## amorphous InGaZnO_x (In/Ga/Zn molar ratio 4/1/1), O atom (bonded to 4 In; 3.31 Å from the defect) at an O vacancy (charge +2; the missing O was bonded to 2 In and 1 Ga; nearest metals Ga at 2.2 Å, In at 2.3 Å, In at 2.4 Å, Zn at 3.0 Å and In at 3.0 Å)
r²SCAN results
remark: not checked against measurements; a learned potential made the glass; includes a lasting rearrangement of the glass; without the cell's charged background, about 0.2 eV higher per unit of positive charge; with the core hole its sign may differ
initial-state O 1s binding-energy shift (relative to its element's mean in the defect-free film): -0.04 eV
initial-state O 1s binding-energy shift (relative to the same atom without the defect): 0.13 eV